Calculated properties

polar orthorhombic (Pca21) ZrO2 with Sn on 25% of the cation sites, stress-free, one quasi-random Zr24Sn8O64 cell, uniform polarization reversal with the polar and spacer layers swapping roles
functional: r²SCAN+rVV10
volume per cation at the transition state: 35.69 Å³
theoretical E_gap (at the transition state): 4.3 eV

AlN in the NaCl (B1) structure containing 2.08% boron on the metal sites, fully relaxed, single Al47BN48 SQS
functional: r²SCAN+rVV10
unit-cell volume per cation site: 16.44 Å³